Relaxed structures from a DFT study of Cr on Si's site at the Si core of the basal 30° Shockley partial in SiC (P63mc)

They can include metastable forms and reference structures, such as a clean host or a free molecule. Learned potentials proposed many of the starting structures, and made any amorphous part.

The defect in the perfect supercell (C448CrSi447, charge -1, net moment 3 μB), relaxed in r2SCAN:
896
Lattice="18.6574 -20.1532 -1.5388 18.6574 20.1532 1.5388 0 0 12.3107" pbc="T T T"
Si 18.663 -20.136 -1.53
Si 17.771 -17.629 0
C 17.768 -15.731 0
Si 15.993 -15.114 0
Si 21.324 -15.113 0
C 15.991 -13.224 0
C 21.323 -13.222 0
Si 14.215 -12.595 0
Si 19.546 -12.594 0
Si 24.877 -12.595 0
C 14.215 -10.7 0
C 19.546 -10.698 0
C 24.877 -10.7 0
Si 10.661 -10.078 0
Si 15.992 -10.077 0
Si 21.323 -10.077 0
Si 26.654 -10.077 0
C 10.662 -8.19 0
C 15.992 -8.188 0
C 21.323 -8.187 0
C 26.653 -8.189 0
Si 7.106 -7.559 0
Si 12.438 -7.558 0
Si 17.769 -7.557 0
Si 23.1 -7.558 0
Si 28.431 -7.558 0
C 7.111 -5.666 -0.001
C 12.439 -5.663 0
C 17.769 -5.662 0
C 23.1 -5.663 0
C 28.43 -5.664 0
Si 5.329 -5.042 0.004
Si 10.661 -5.04 0
Si 15.992 -5.039 0
Si 21.323 -5.039 0
Si 26.654 -5.04 0
Si 31.987 -5.039 0
C 5.346 -3.152 -0.007
C 10.663 -3.151 0
C 15.993 -3.151 0
C 21.323 -3.151 0
C 26.652 -3.151 0
C 31.982 -3.151 0
Si 3.56 -2.523 0.007
Si 8.884 -2.521 0
Si 14.215 -2.52 0
Si 19.546 -2.52 0
Si 24.877 -2.52 0
Si 30.209 -2.52 0.001
C 3.555 -0.621 0.002
C 8.885 -0.625 0
C 14.216 -0.626 0
C 19.546 -0.626 0
C 24.876 -0.626 0
C 30.207 -0.625 0
C 35.539 -0.621 -0.001
Si 5.326 -0.002 0.001
Si 10.66 -0.002 0
Si 15.992 -0.002 0
Si 21.323 -0.002 0
Si 26.654 -0.002 0
Si 31.987 -0.003 0.001
Si 18.663 -20.136 1.53
Si 20.433 -17.629 1.537
C 15.103 -15.737 1.54
C 20.435 -15.731 1.54
Si 18.657 -15.113 1.54
C 13.326 -13.226 1.539
C 18.657 -13.222 1.539
C 23.989 -13.223 1.54
Si 16.88 -12.594 1.539
Si 22.211 -12.594 1.539
C 11.55 -10.701 1.539
C 16.88 -10.699 1.539
C 22.212 -10.699 1.539
Si 13.326 -10.077 1.539
Si 18.657 -10.077 1.539
Si 23.988 -10.077 1.539
C 7.997 -8.191 1.539
C 13.327 -8.188 1.539
C 18.657 -8.187 1.539
C 23.988 -8.188 1.539
C 29.319 -8.19 1.539
Si 9.772 -7.558 1.539
Si 15.103 -7.557 1.539
Si 20.434 -7.557 1.539
Si 25.765 -7.558 1.539
C 9.775 -5.664 1.539
C 15.104 -5.663 1.539
C 20.434 -5.662 1.539
C 25.765 -5.663 1.539
C 31.095 -5.664 1.539
Si 7.995 -5.04 1.539
Si 13.326 -5.04 1.539
Si 18.657 -5.039 1.539
Si 23.989 -5.039 1.539
Si 29.321 -5.04 1.539
C 8 -3.152 1.539
C 13.328 -3.151 1.539
C 18.658 -3.151 1.539
C 23.988 -3.151 1.539
C 29.317 -3.151 1.539
Si 6.219 -2.522 1.538
Si 11.55 -2.52 1.539
Si 16.881 -2.52 1.539
Si 22.212 -2.52 1.539
Si 27.543 -2.52 1.539
Si 32.877 -2.521 1.539
C 6.22 -0.625 1.539
C 11.55 -0.625 1.539
C 16.881 -0.626 1.539
C 22.211 -0.626 1.539
C 27.541 -0.625 1.539
C 32.873 -0.624 1.539
C 0.888 -0.483 1.539
Si 2.655 0.016 1.539
Si 7.993 -0.002 1.539
Si 13.326 -0.002 1.539
Si 18.657 -0.002 1.539
Si 23.988 -0.002 1.539
Si 29.32 -0.002 1.539
Si 34.656 -0.003 1.539
C 2.681 1.913 1.539
C 7.997 1.888 1.539
C 13.327 1.886 1.539
C 18.657 1.886 1.539
C 23.988 1.886 1.539
C 29.319 1.887 1.539
C 34.65 1.891 1.539
Si 4.446 2.529 1.539
Si 9.772 2.518 1.539
Si 15.103 2.518 1.539
Si 20.434 2.518 1.539
Si 25.766 2.518 1.539
Si 31.098 2.518 1.539
C 4.448 4.424 1.539
C 9.774 4.413 1.539
C 15.104 4.411 1.539
C 20.434 4.411 1.539
C 25.765 4.412 1.539
C 31.096 4.414 1.539
Si 7.996 5.037 1.539
Si 13.326 5.036 1.539
Si 18.657 5.036 1.539
Si 23.988 5.036 1.539
Si 29.32 5.036 1.539
C 7.996 6.927 1.539
C 13.326 6.924 1.539
C 18.657 6.922 1.539
C 23.988 6.923 1.539
C 29.319 6.926 1.539
Si 11.55 7.556 1.539
Si 16.881 7.555 1.539
Si 22.211 7.556 1.539
Si 27.542 7.556 1.539
C 16.88 9.447 1.539
C 22.212 9.447 1.538
C 11.549 9.451 1.539
C 27.542 9.45 1.539
Si 13.327 10.075 1.539
Si 18.658 10.074 1.539
Si 23.988 10.073 1.538
C 13.326 11.962 1.539
C 18.657 11.957 1.538
C 23.99 11.957 1.536
Si 15.106 12.595 1.539
Si 20.434 12.595 1.538
C 15.103 14.488 1.539
C 20.436 14.48 1.536
Si 18.659 15.117 1.541
C 18.614 16.957 1.466
Si 16.885 17.63 1.531
C 18.649 -18.24 1.552
Si 17.767 -17.624 3.081
C 17.766 -15.728 3.082
Si 15.991 -15.113 3.079
Si 21.322 -15.114 3.078
C 15.991 -13.223 3.078
C 21.323 -13.223 3.078
Si 14.215 -12.595 3.078
Si 19.546 -12.594 3.078
Si 24.877 -12.595 3.078
C 14.215 -10.7 3.078
C 19.546 -10.698 3.078
C 24.877 -10.7 3.078
Si 10.661 -10.078 3.078
Si 15.992 -10.077 3.078
Si 21.323 -10.077 3.078
Si 26.654 -10.077 3.078
C 10.662 -8.19 3.078
C 15.992 -8.188 3.078
C 21.323 -8.187 3.078
C 26.653 -8.189 3.078
Si 7.106 -7.559 3.078
Si 12.438 -7.558 3.078
Si 17.769 -7.557 3.078
Si 23.1 -7.557 3.078
Si 28.431 -7.558 3.078
C 7.111 -5.666 3.079
C 12.439 -5.663 3.078
C 17.769 -5.662 3.078
C 23.1 -5.663 3.078
C 28.43 -5.664 3.078
Si 5.329 -5.042 3.073
Si 10.661 -5.04 3.078
Si 15.992 -5.039 3.078
Si 21.323 -5.039 3.078
Si 26.654 -5.039 3.078
Si 31.987 -5.039 3.078
C 5.345 -3.152 3.084
C 10.663 -3.151 3.078
C 15.993 -3.151 3.078
C 21.323 -3.151 3.078
C 26.653 -3.151 3.078
C 31.982 -3.151 3.078
Si 3.559 -2.523 3.07
Si 8.884 -2.521 3.078
Si 14.215 -2.52 3.078
Si 19.546 -2.52 3.078
Si 24.877 -2.52 3.078
Si 30.209 -2.52 3.078
C 3.555 -0.621 3.076
C 8.885 -0.625 3.078
C 14.216 -0.626 3.078
C 19.546 -0.626 3.078
C 24.876 -0.626 3.078
C 30.207 -0.625 3.078
C 35.538 -0.621 3.079
Si 5.326 -0.002 3.077
Si 10.66 -0.002 3.078
Si 15.992 -0.002 3.078
Si 21.323 -0.002 3.078
Si 26.654 -0.002 3.078
Si 31.987 -0.002 3.078
C 5.333 1.891 3.078
C 10.662 1.887 3.078
C 15.992 1.886 3.078
C 21.323 1.886 3.078
C 26.653 1.887 3.078
C 31.984 1.888 3.078
Si 7.107 2.518 3.078
Si 12.438 2.518 3.078
Si 17.769 2.518 3.078
Si 23.1 2.518 3.078
Si 28.431 2.518 3.078
Si 33.764 2.519 3.078
C 7.109 4.415 3.078
C 12.438 4.412 3.078
C 17.769 4.411 3.078
C 23.1 4.411 3.078
C 28.43 4.413 3.078
Si 5.332 5.04 3.078
Si 10.661 5.036 3.078
Si 15.992 5.036 3.078
Si 21.323 5.036 3.078
Si 26.654 5.036 3.078
Si 31.985 5.037 3.078
C 10.661 6.925 3.078
C 15.992 6.923 3.078
C 21.323 6.922 3.078
C 26.654 6.924 3.078
Si 8.884 7.557 3.078
Si 14.215 7.556 3.078
Si 19.546 7.555 3.078
Si 24.877 7.556 3.078
Si 30.207 7.557 3.078
C 14.214 9.449 3.078
C 19.546 9.446 3.078
C 24.877 9.448 3.078
C 8.884 9.452 3.078
Si 10.662 10.075 3.078
Si 15.992 10.074 3.078
Si 21.323 10.075 3.078
Si 26.653 10.075 3.078
C 15.991 11.958 3.078
C 21.324 11.958 3.078
Si 12.44 12.595 3.078
Si 17.769 12.595 3.078
Si 23.103 12.59 3.078
C 17.765 14.48 3.078
C 23.109 14.468 3.077
Si 15.999 15.115 3.078
Si 21.32 15.117 3.077
C 15.991 17.003 3.078
C 21.413 16.956 3.077
Cr 19.547 17.647 3.079
C 18.656 -18.261 4.618
Si 20.433 -17.635 4.615
C 15.102 -15.738 4.617
C 20.433 -15.736 4.617
Si 18.657 -15.112 4.618
C 13.326 -13.226 4.617
C 18.658 -13.222 4.618
C 23.989 -13.226 4.617
Si 16.881 -12.595 4.617
Si 22.211 -12.595 4.617
C 11.55 -10.701 4.617
C 16.88 -10.699 4.617
C 22.212 -10.699 4.617
Si 13.326 -10.077 4.617
Si 18.658 -10.076 4.617
Si 23.988 -10.077 4.617
C 7.997 -8.191 4.617
C 13.327 -8.188 4.617
C 18.657 -8.187 4.617
C 23.988 -8.188 4.617
C 29.318 -8.19 4.617
Si 9.772 -7.558 4.617
Si 15.103 -7.558 4.617
Si 20.434 -7.557 4.617
Si 25.765 -7.558 4.617
C 9.775 -5.664 4.617
C 15.104 -5.663 4.617
C 20.434 -5.662 4.617
C 25.765 -5.663 4.617
C 31.094 -5.664 4.617
Si 7.996 -5.04 4.616
Si 13.326 -5.04 4.617
Si 18.657 -5.039 4.617
Si 23.989 -5.039 4.617
Si 29.32 -5.04 4.617
C 8.002 -3.151 4.619
C 13.328 -3.151 4.617
C 18.658 -3.151 4.617
C 23.988 -3.151 4.616
C 29.317 -3.151 4.617
Si 6.222 -2.521 4.617
Si 11.55 -2.52 4.617
Si 16.881 -2.52 4.617
Si 22.211 -2.52 4.616
Si 27.542 -2.52 4.617
Si 32.87 -2.521 4.62
C 0.887 -0.621 4.616
C 6.221 -0.624 4.617
C 11.551 -0.625 4.617
C 16.881 -0.626 4.617
C 22.211 -0.626 4.617
C 27.541 -0.625 4.617
C 32.871 -0.624 4.618
Si 2.662 -0.003 4.612
Si 7.994 -0.002 4.617
Si 13.326 -0.002 4.617
Si 18.657 -0.002 4.617
Si 23.988 -0.002 4.616
Si 29.32 -0.002 4.617
Si 34.653 -0.002 4.614
C 2.665 1.891 4.616
C 7.997 1.888 4.617
C 13.327 1.886 4.617
C 18.658 1.886 4.617
C 23.988 1.886 4.617
C 29.318 1.887 4.617
C 34.648 1.891 4.619
Si 4.44 2.519 4.615
Si 9.772 2.518 4.617
Si 15.103 2.518 4.617
Si 20.434 2.518 4.617
Si 25.766 2.518 4.617
Si 31.097 2.518 4.617
C 4.443 4.416 4.616
C 9.774 4.413 4.617
C 15.104 4.411 4.617
C 20.434 4.411 4.617
C 25.765 4.412 4.617
C 31.095 4.414 4.617
Si 7.996 5.037 4.617
Si 13.326 5.036 4.617
Si 18.657 5.036 4.617
Si 23.988 5.036 4.617
Si 29.319 5.037 4.617
C 7.996 6.927 4.617
C 13.326 6.924 4.617
C 18.657 6.922 4.617
C 23.988 6.923 4.617
C 29.319 6.926 4.617
Si 11.55 7.556 4.617
Si 16.881 7.555 4.617
Si 22.211 7.556 4.617
Si 27.542 7.556 4.617
C 16.88 9.447 4.617
C 22.212 9.447 4.617
C 11.549 9.451 4.617
C 27.542 9.45 4.617
Si 13.327 10.075 4.617
Si 18.658 10.075 4.616
Si 23.988 10.073 4.618
C 13.326 11.962 4.617
C 18.657 11.957 4.617
C 23.99 11.957 4.619
Si 15.106 12.595 4.616
Si 20.434 12.595 4.617
C 15.103 14.488 4.617
C 20.436 14.48 4.619
Si 18.658 15.117 4.614
Si 16.884 17.63 4.625
C 18.612 16.957 4.691
Si 21.318 15.115 6.15
Si 17.77 -17.634 6.156
C 17.768 -15.736 6.155
Si 15.992 -15.115 6.156
Si 21.322 -15.116 6.155
C 15.992 -13.225 6.155
C 21.323 -13.225 6.155
Si 14.215 -12.596 6.155
Si 19.547 -12.593 6.155
Si 24.876 -12.596 6.155
C 14.215 -10.7 6.155
C 19.546 -10.698 6.155
C 24.877 -10.7 6.155
Si 10.661 -10.078 6.155
Si 15.992 -10.077 6.155
Si 21.323 -10.076 6.155
Si 26.654 -10.078 6.155
C 10.662 -8.189 6.155
C 15.992 -8.188 6.155
C 21.323 -8.187 6.155
C 26.653 -8.189 6.155
Si 7.106 -7.558 6.155
Si 12.438 -7.558 6.155
Si 17.769 -7.557 6.155
Si 23.1 -7.557 6.155
Si 28.431 -7.558 6.155
C 7.108 -5.664 6.155
C 12.439 -5.663 6.156
C 17.769 -5.662 6.155
C 23.1 -5.662 6.155
C 28.429 -5.664 6.155
Si 5.328 -5.039 6.154
Si 10.661 -5.04 6.155
Si 15.992 -5.039 6.155
Si 21.323 -5.039 6.155
Si 26.654 -5.039 6.155
Si 31.985 -5.04 6.156
C 5.332 -3.15 6.156
C 10.664 -3.151 6.156
C 15.993 -3.151 6.155
C 21.323 -3.151 6.155
C 26.652 -3.151 6.155
C 31.977 -3.151 6.158
Si 3.55 -2.52 6.152
Si 8.886 -2.52 6.156
Si 14.216 -2.52 6.155
Si 19.546 -2.52 6.155
Si 24.877 -2.52 6.155
Si 30.206 -2.52 6.157
C 3.554 -0.623 6.155
C 8.886 -0.625 6.156
C 14.216 -0.625 6.155
C 19.546 -0.626 6.155
C 24.876 -0.626 6.155
C 30.206 -0.625 6.156
C 35.537 -0.625 6.156
Si 0.002 -0.002 6.152
Si 5.328 -0.003 6.154
Si 10.661 -0.002 6.155
Si 15.992 -0.002 6.155
Si 21.323 -0.002 6.155
Si 26.654 -0.002 6.155
Si 31.985 -0.002 6.155
C 5.331 1.889 6.155
C 10.662 1.887 6.155
C 15.992 1.886 6.155
C 21.323 1.886 6.155
C 26.653 1.887 6.155
C 31.983 1.888 6.156
Si 7.106 2.518 6.155
Si 12.438 2.518 6.155
Si 17.769 2.518 6.155
Si 23.1 2.518 6.155
Si 28.431 2.518 6.155
Si 33.761 2.518 6.156
C 7.108 4.414 6.155
C 12.438 4.412 6.155
C 17.769 4.411 6.155
C 23.1 4.411 6.155
C 28.43 4.413 6.155
Si 5.33 5.037 6.155
Si 10.661 5.036 6.155
Si 15.992 5.036 6.155
Si 21.323 5.036 6.155
Si 26.654 5.036 6.155
Si 31.984 5.037 6.156
C 10.662 6.925 6.155
C 15.992 6.923 6.155
C 21.323 6.923 6.155
C 26.654 6.924 6.155
Si 8.885 7.557 6.155
Si 14.215 7.555 6.155
Si 19.546 7.555 6.155
Si 24.877 7.556 6.156
Si 30.207 7.557 6.155
C 14.214 9.448 6.155
C 19.546 9.447 6.155
C 24.877 9.448 6.156
C 8.884 9.452 6.155
Si 10.662 10.075 6.155
Si 15.992 10.073 6.155
Si 21.323 10.074 6.155
Si 26.653 10.075 6.156
C 15.989 11.956 6.156
C 21.323 11.958 6.156
Si 12.44 12.595 6.155
Si 17.768 12.589 6.159
Si 23.098 12.595 6.154
C 17.764 14.468 6.162
C 23.1 14.488 6.155
Si 15.996 15.111 6.157
C 15.978 17 6.163
C 21.323 17.004 6.155
Si 19.536 17.631 6.154
C 18.656 -18.261 7.693
Si 20.433 -17.635 7.695
C 15.102 -15.738 7.694
C 20.433 -15.736 7.694
Si 18.657 -15.112 7.693
C 13.326 -13.226 7.694
C 18.658 -13.222 7.693
C 23.989 -13.226 7.694
Si 16.881 -12.595 7.694
Si 22.211 -12.595 7.694
C 11.55 -10.701 7.694
C 16.88 -10.699 7.694
C 22.212 -10.699 7.694
Si 13.326 -10.077 7.694
Si 18.658 -10.076 7.694
Si 23.988 -10.077 7.694
C 7.996 -8.19 7.694
C 13.327 -8.189 7.694
C 18.657 -8.187 7.694
C 23.988 -8.188 7.694
C 29.318 -8.19 7.694
Si 9.772 -7.558 7.694
Si 15.103 -7.557 7.694
Si 20.434 -7.557 7.694
Si 25.765 -7.558 7.694
C 9.774 -5.663 7.694
C 15.104 -5.663 7.694
C 20.434 -5.662 7.694
C 25.765 -5.663 7.694
C 31.093 -5.665 7.695
Si 7.995 -5.039 7.694
Si 13.327 -5.04 7.694
Si 18.657 -5.039 7.694
Si 23.988 -5.039 7.694
Si 29.319 -5.04 7.694
C 7.998 -3.151 7.694
C 13.329 -3.151 7.694
C 18.658 -3.151 7.694
C 23.988 -3.151 7.694
C 29.314 -3.151 7.694
Si 6.217 -2.52 7.694
Si 11.551 -2.52 7.694
Si 16.881 -2.52 7.694
Si 22.211 -2.52 7.694
Si 27.541 -2.52 7.694
Si 32.872 -2.521 7.695
C 0.888 -0.624 7.694
C 6.22 -0.624 7.694
C 11.551 -0.625 7.694
C 16.881 -0.626 7.694
C 22.211 -0.626 7.694
C 27.541 -0.625 7.694
C 32.871 -0.625 7.694
Si 2.664 -0.003 7.694
Si 7.994 -0.002 7.694
Si 13.326 -0.002 7.694
Si 18.657 -0.002 7.694
Si 23.988 -0.002 7.694
Si 29.319 -0.002 7.694
Si 34.652 -0.003 7.695
C 2.665 1.889 7.694
C 7.996 1.888 7.694
C 13.327 1.887 7.694
C 18.658 1.886 7.694
C 23.988 1.886 7.694
C 29.318 1.887 7.694
C 34.648 1.889 7.695
Si 4.44 2.518 7.694
Si 9.772 2.518 7.694
Si 15.103 2.518 7.694
Si 20.434 2.517 7.694
Si 25.765 2.518 7.694
Si 31.096 2.518 7.694
C 4.442 4.415 7.694
C 9.773 4.413 7.694
C 15.104 4.411 7.694
C 20.434 4.411 7.694
C 25.765 4.412 7.694
C 31.094 4.414 7.694
Si 7.995 5.037 7.694
Si 13.326 5.036 7.694
Si 18.657 5.036 7.694
Si 23.988 5.036 7.694
Si 29.319 5.037 7.694
C 7.996 6.926 7.694
C 13.326 6.924 7.694
C 18.657 6.922 7.694
C 23.988 6.923 7.694
C 29.318 6.926 7.694
Si 11.55 7.556 7.694
Si 16.881 7.555 7.694
Si 22.211 7.556 7.694
Si 27.542 7.556 7.694
C 16.88 9.447 7.694
C 22.212 9.448 7.694
C 11.549 9.45 7.694
C 27.542 9.451 7.694
Si 13.327 10.075 7.694
Si 18.659 10.073 7.695
Si 23.988 10.075 7.694
C 13.325 11.962 7.695
C 18.659 11.956 7.696
C 23.988 11.963 7.694
Si 15.104 12.594 7.694
Si 20.434 12.595 7.693
C 15.1 14.487 7.695
C 20.434 14.488 7.694
Si 18.654 15.111 7.691
C 18.656 17.001 7.704
Si 16.88 17.631 7.694
Si 17.767 -17.624 9.23
C 17.766 -15.728 9.229
Si 15.991 -15.113 9.232
Si 21.322 -15.114 9.233
C 15.991 -13.223 9.233
C 21.323 -13.223 9.232
Si 14.215 -12.595 9.233
Si 19.546 -12.594 9.233
Si 24.877 -12.595 9.232
C 14.215 -10.7 9.233
C 19.546 -10.698 9.233
C 24.877 -10.7 9.233
Si 10.661 -10.078 9.233
Si 15.992 -10.077 9.233
Si 21.323 -10.077 9.233
Si 26.654 -10.077 9.233
C 10.662 -8.189 9.233
C 15.992 -8.188 9.233
C 21.323 -8.187 9.233
C 26.653 -8.189 9.233
Si 7.106 -7.558 9.233
Si 12.438 -7.558 9.233
Si 17.769 -7.557 9.233
Si 23.1 -7.557 9.233
Si 28.431 -7.558 9.233
C 7.108 -5.664 9.233
C 12.439 -5.663 9.233
C 17.769 -5.662 9.233
C 23.1 -5.663 9.233
C 28.429 -5.664 9.234
Si 5.328 -5.039 9.234
Si 10.661 -5.04 9.233
Si 15.992 -5.039 9.233
Si 21.323 -5.039 9.233
Si 26.654 -5.039 9.233
Si 31.985 -5.04 9.233
C 5.332 -3.15 9.232
C 10.664 -3.151 9.232
C 15.993 -3.151 9.233
C 21.323 -3.151 9.233
C 26.652 -3.151 9.233
C 31.978 -3.151 9.231
Si 3.551 -2.52 9.236
Si 8.886 -2.52 9.232
Si 14.216 -2.52 9.233
Si 19.546 -2.52 9.233
Si 24.877 -2.52 9.233
Si 30.206 -2.52 9.232
C 3.554 -0.623 9.233
C 8.886 -0.625 9.232
C 14.216 -0.626 9.233
C 19.546 -0.626 9.233
C 24.876 -0.626 9.233
C 30.206 -0.625 9.233
C 35.537 -0.625 9.233
Si 0.002 -0.002 9.236
Si 5.328 -0.002 9.234
Si 10.661 -0.002 9.233
Si 15.992 -0.002 9.233
Si 21.323 -0.002 9.233
Si 26.654 -0.002 9.233
Si 31.985 -0.002 9.233
C 5.331 1.889 9.233
C 10.662 1.887 9.233
C 15.992 1.886 9.233
C 21.323 1.886 9.233
C 26.653 1.887 9.233
C 31.983 1.888 9.233
Si 7.106 2.518 9.233
Si 12.438 2.518 9.233
Si 17.769 2.518 9.233
Si 23.1 2.517 9.233
Si 28.431 2.518 9.233
Si 33.761 2.518 9.233
C 7.108 4.414 9.233
C 12.438 4.412 9.233
C 17.769 4.411 9.233
C 23.1 4.411 9.233
C 28.43 4.413 9.233
Si 5.33 5.037 9.233
Si 10.661 5.036 9.233
Si 15.992 5.036 9.233
Si 21.323 5.036 9.233
Si 26.654 5.036 9.233
Si 31.984 5.037 9.233
C 10.661 6.925 9.233
C 15.992 6.923 9.233
C 21.323 6.922 9.233
C 26.653 6.925 9.233
Si 8.884 7.557 9.233
Si 14.215 7.556 9.233
Si 19.546 7.554 9.233
Si 24.876 7.556 9.233
Si 30.207 7.557 9.233
C 14.215 9.449 9.233
C 19.547 9.445 9.233
C 24.877 9.45 9.233
C 8.884 9.452 9.233
Si 10.662 10.075 9.233
Si 15.993 10.074 9.233
Si 21.323 10.075 9.233
Si 26.653 10.075 9.233
C 15.992 11.96 9.233
C 21.323 11.962 9.233
Si 12.439 12.595 9.233
Si 17.77 12.594 9.233
Si 23.098 12.596 9.233
C 17.768 14.486 9.233
C 23.1 14.489 9.233
Si 15.992 15.112 9.233
Si 21.319 15.115 9.233
C 15.988 17.001 9.233
C 21.324 17.003 9.233
Si 19.543 17.631 9.233
C 18.649 -18.24 10.759
Si 20.433 -17.629 10.774
C 15.103 -15.737 10.772
C 20.435 -15.731 10.771
Si 18.657 -15.113 10.771
C 13.326 -13.226 10.772
C 18.657 -13.222 10.772
C 23.989 -13.223 10.771
Si 16.88 -12.594 10.772
Si 22.211 -12.594 10.772
C 11.55 -10.701 10.772
C 16.88 -10.699 10.772
C 22.211 -10.699 10.772
Si 13.326 -10.077 10.772
Si 18.657 -10.077 10.772
Si 23.988 -10.077 10.772
C 7.997 -8.191 10.771
C 13.327 -8.188 10.772
C 18.657 -8.187 10.772
C 23.988 -8.188 10.772
C 29.318 -8.19 10.772
Si 9.772 -7.558 10.772
Si 15.103 -7.558 10.772
Si 20.434 -7.557 10.772
Si 25.765 -7.558 10.772
C 9.775 -5.664 10.771
C 15.104 -5.663 10.772
C 20.434 -5.662 10.772
C 25.765 -5.663 10.772
C 31.094 -5.664 10.772
Si 7.996 -5.04 10.772
Si 13.326 -5.04 10.772
Si 18.658 -5.039 10.772
Si 23.988 -5.039 10.772
Si 29.32 -5.04 10.772
C 8.002 -3.151 10.769
C 13.328 -3.151 10.772
C 18.658 -3.151 10.772
C 23.988 -3.151 10.772
C 29.317 -3.151 10.772
Si 6.223 -2.521 10.77
Si 11.55 -2.52 10.772
Si 16.881 -2.52 10.772
Si 22.211 -2.52 10.772
Si 27.542 -2.52 10.772
Si 32.87 -2.521 10.769
C 0.887 -0.621 10.773
C 6.221 -0.624 10.771
C 11.551 -0.625 10.772
C 16.881 -0.626 10.772
C 22.211 -0.626 10.772
C 27.541 -0.625 10.772
C 32.871 -0.625 10.771
Si 2.662 -0.003 10.777
Si 7.994 -0.002 10.772
Si 13.326 -0.002 10.772
Si 18.657 -0.002 10.772
Si 23.988 -0.002 10.772
Si 29.32 -0.002 10.772
Si 34.653 -0.002 10.775
C 2.665 1.891 10.772
C 7.997 1.888 10.771
C 13.327 1.886 10.772
C 18.658 1.886 10.772
C 23.988 1.886 10.772
C 29.318 1.887 10.772
C 34.648 1.891 10.77
Si 4.44 2.519 10.773
Si 9.772 2.518 10.772
Si 15.103 2.518 10.772
Si 20.434 2.518 10.772
Si 25.765 2.518 10.772
Si 31.097 2.518 10.772
C 4.443 4.416 10.772
C 9.774 4.413 10.772
C 15.104 4.411 10.772
C 20.434 4.411 10.772
C 25.765 4.412 10.772
C 31.095 4.414 10.772
Si 7.996 5.037 10.772
Si 13.326 5.036 10.772
Si 18.657 5.036 10.772
Si 23.988 5.036 10.772
Si 29.319 5.037 10.772
C 7.996 6.927 10.772
C 13.326 6.924 10.772
C 18.657 6.922 10.772
C 23.988 6.923 10.772
C 29.319 6.926 10.772
Si 11.55 7.556 10.772
Si 16.881 7.555 10.772
Si 22.211 7.556 10.772
Si 27.542 7.556 10.772
C 16.88 9.447 10.772
C 22.212 9.448 10.771
C 11.549 9.45 10.772
C 27.542 9.451 10.772
Si 13.327 10.075 10.772
Si 18.659 10.073 10.771
Si 23.988 10.075 10.772
C 13.325 11.962 10.772
C 18.659 11.956 10.77
C 23.988 11.962 10.771
Si 15.104 12.594 10.772
Si 20.434 12.595 10.773
C 15.1 14.487 10.771
C 20.434 14.488 10.772
Si 18.654 15.111 10.775
C 18.656 17.001 10.762
Si 16.881 17.631 10.773
C 5.333 1.891 12.311
C 10.662 1.887 12.311
C 15.992 1.886 12.311
C 21.323 1.886 12.311
C 26.653 1.887 12.311
C 31.984 1.888 12.311
Si 7.107 2.518 12.31
Si 12.438 2.518 12.311
Si 17.769 2.517 12.311
Si 23.1 2.518 12.311
Si 28.431 2.518 12.311
Si 33.764 2.519 12.311
C 7.109 4.415 12.31
C 12.438 4.412 12.311
C 17.769 4.411 12.311
C 23.1 4.411 12.311
C 28.43 4.413 12.311
Si 5.332 5.04 12.31
Si 10.661 5.036 12.311
Si 15.992 5.036 12.311
Si 21.323 5.036 12.311
Si 26.654 5.036 12.311
Si 31.985 5.037 12.311
C 10.661 6.925 12.311
C 15.992 6.923 12.311
C 21.323 6.923 12.31
C 26.654 6.924 12.311
Si 8.884 7.557 12.311
Si 14.215 7.555 12.311
Si 19.546 7.555 12.311
Si 24.877 7.555 12.31
Si 30.207 7.557 12.311
C 14.214 9.448 12.311
C 19.546 9.447 12.311
C 24.877 9.448 12.309
C 8.884 9.452 12.311
Si 10.662 10.075 12.311
Si 15.992 10.073 12.311
Si 21.323 10.074 12.31
Si 26.653 10.075 12.31
C 15.989 11.956 12.31
C 21.324 11.958 12.31
Si 12.44 12.595 12.311
Si 17.767 12.589 12.307
Si 23.098 12.595 12.311
C 17.764 14.468 12.304
C 23.1 14.488 12.311
Si 15.997 15.111 12.31
Si 21.319 15.115 12.316
C 15.979 17 12.304
C 21.324 17.004 12.311
Si 19.536 17.63 12.312
